Simulation summary

Task: estimate the WC result for AuCs$_{5}$O$_{2}$Se (space group P4/mmm).
Answer: computed bandgap energy 1.33 eV

Task: estimate the PBEsol result for Co7Ag (space group P-6m2).
Answer: ΔH$_{f}$ 0.19 eV atom⁻¹

Task: estimate the SOGGA result for CdBH$_{5}$ (space group C2/c).
Answer: computed bandgap energy 2.14 eV

Q: What does LDA give for RuCo2NiGe2 (space group P3m1) (on the lattice of RuCo2NiSi2)?
A: The magnetic moment is 0.08 μB per atom.

Task: estimate the r2SCAN result for I (space group I4/mmm) (under 4 GPa pressure).
Answer: near-Fermi-level density of states (DOS, window half-width ≈ 0.2 eV) 0.440 states/eV per atom and Fermi velocity averaged over the Fermi surface 13.59 10⁵ m/s

Task: estimate the PBEsol+D3(BJ) result for LaSO (space group Cmce) (-2.4% biaxial strain in the (010) plane).
Answer: electron effective mass m* 0.61 m₀

Task: estimate the BEEF-vdW result for AgSc$_{2}$CSn (space group P4/mmm) (at the lattice parameters of MgSc$_{2}$CSn).
Answer: near-Fermi-level density of states (DOS, window half-width ≈ 0.2 eV) 0.420 states/eV per atom, arithmetic mean of the Voigt and Reuss shear moduli 53.43 GPa, VRH-averaged elastic modulus E 134.8 GPa, elastic constant C$_{11}$ 183.5 GPa, elastic constant C$_{12}$ 45.28 GPa and elastic constant C$_{13}$ 53.43 GPa

Task: estimate the PET-OMAD-S (machine-learned potential) result for ordered RuPSe$_{0.5}$S$_{0.5}$ (space group P2$_{1}$).
Answer: average volume per atom 15.4 Å³/atom

Q: What does PBEsol give for Sn$_{2}$Cd$_{2}$MgS$_{5}$ (space group R$\bar{3}$m) (remark: doubtful: the gap is so narrow that the bands may be inverted)?
A: The electron effective mass m* is 0.22 m₀.

Task: estimate the r2SCAN result for VMnPd6 (space group P4/mmm).
Answer: magnetic moment 0.69 μB per atom

Task: estimate the SOGGA result for Cu$_{4}$AgCo$_{3}$ (space group Cm).
Answer: magnetic moment 0.62 μB per atom

Task: estimate the HSE06 result for InCuSi$_{2}$O$_{6}$ (space group R3) (+1% (0001) biaxial strain).
Answer: strain component in the direction normal to (0001) -0.668 %